We ran revPBE+D3 on PbCsI2Br (space group #47) (initially P21/m) and found that its energy relative to the Pmmm structure is -0.01 meV/atom.

We ran GGA-PBEsol on PbRbI2Br (space group #47) (initially P21/m) (remark: doubtful) and found that its energy relative to the Pmmm structure is -0.08 meV/atom.

We ran LDA on AlCu3 (space group #194) (remark: doubtful: it includes the strain energy of another functional's geometry) and found that its energy relative to the Pmmm structure is -54.50 meV/atom.